DFT results

Q: What does rev-vdW-DF2 give for the surface reaction Zn(C2H5)_ad → Zn_ad + C2H5_ad on Ni(111) (remark: this method missed its lab check)?
A: The Ea from the adsorbed reactant is 0.73 eV.